Simulation summary

tetragonal Ru₂NiSi₂ in I4mm; MACE-MPA-0 (machine-learned potential); elastic stiffness coefficient c44 94.43 GPa; VRH Poisson's ratio 0.328; polycrystalline P-wave velocity 6.647 km s⁻¹; vt (polycrystal) 3.365 km s⁻¹; θD^el 487.5 K
rhombohedral Sc₄Co₂NiZn in R3̄m; SevenNet-l3i5 (machine-learned potential); elastic stiffness coefficient c44 36.17 GPa; VRH Poisson's ratio 0.368; polycrystalline P-wave velocity 5.119 km s⁻¹; vt (polycrystal) 2.338 km s⁻¹; θD^el 309.4 K